First-principles data

compound	space group	case	method	result
Ba2UO5	C2/c	no spin	GGA-PBE	ρ 5.72 g/cm^3; energy of cohesion 6.28 eV per atom
CuMnVO₄	Cmcm	-	r²SCAN+U	ρ 4.79 g/cm^3; energy relative to the most stable decomposition products 23 meV/atom